According to DFT (PBE), InAlSb2 [P-4m2] (-2.25% biaxial strain in the (001) plane, other dimensions held) has an energy relative to the unstrained cell of 10.58 meV/atom and a mean in-plane stress, positive in tension of -2.411 GPa. According to r2SCAN meta-GGA, CaPbSn2O6 [Pmm2] (remark: doubtful) has a hole mass (harmonic mean over directions) of 1.998 m_e. At the GW (G₀W₀@PBE) level, trigonal ordered Na$_{0.5}$Li$_{0.5}$VO$_2$ [P$\bar{3}$m1, #164] shows a calculated band gap of 1.37 eV. According to MACE-MPA-0 (machine-learned potential), rhombohedral Hf$_5$C$_4$N [R$\bar{3}$m, #166] (+1.2% biaxial strain in the (0001) plane) has a volume of 12.6 Å³ per atom. At the r2SCAN meta-GGA level, PbSb2O6-type CaSb$_2$O$_6$ shows a formation energy of -2.14 eV per atom. According to BLYP, Ni2AuSn [Fm-3m] has a calculated band gap of 0.00 eV. At the DFT-LDA level, NiAs-type SnCu [P63/mmc] (+1% uniaxial strain along [0001], other dimensions held) shows a density of states within about 0.2 eV of the Fermi level of 0.326 states/eV per atom, a mean Fermi velocity of 11.13 10⁵ m/s, an energy relative to the unstrained cell of 1.171 meV/atom and a uniaxial stress, positive in tension of 1.854 GPa. At the Stillinger-Weber (force field) level, Cd3HgZn2Te6 [Cm] shows a lowest optical phonon at the zone centre (negative if imaginary) of 44.71 cm⁻¹. At the SevenNet-l3i5 (machine-learned potential) level, orthorhombic ZrGe$_2$SiO$_8$ [Pmmm, #47] shows a shear modulus (Hill average) of 107.8 GPa and a Young's modulus (Hill average) of 276.6 GPa. At the HSE06@PBE level, YAlO3 [Imma] (+1.5% uniaxial strain along [001], other dimensions held) shows a calculated band gap of 6.19 eV. At the SCAN level, orthorhombic ordered Hf$_{0.5}$Zr$_{0.5}$GeO$_4$ [C222, #21] shows a calculated smallest direct gap of 3.253 eV. According to DFT (PBE), monoclinic Ga$_4$In$_2$PAs$_5$ [Pm, #6] has a shortest distance from As to its first shell of neighbours of 2.454 Å and a longest distance from As to its first shell of neighbours of 2.666 Å.